Crystal, Space group, System, Method, Result
Mg4TiPt5, P4/mmm, -, r2SCAN-L, D(E) averaged from about 0.2 eV below to about 0.2 eV above EF 0.448 states/eV per atom
La5CS4, -, "(110) surface slab, about 13 Å thick ({210} on the underlying cubic axes), with Gd for the outermost La", GGA-PBEsol, D(E) averaged from about 0.2 eV below to about 0.2 eV above EF 0.563 states/eV per atom; DOS spin polarization near EF -22.50 %; highest spin magnetic moment among all atomic sites 6.745 μ_B
Mg3Si2(100) slab, P43212, 5.2 Å film, MS-PBEl, D(E) averaged from about 0.2 eV below to about 0.2 eV above EF 0.219 states/eV per atom
TiTaWAl(110) slab, F-43m, 4.5 Å film, GGA-PBEsol, D(E) averaged from about 0.2 eV below to about 0.2 eV above EF 1.172 states/eV per atom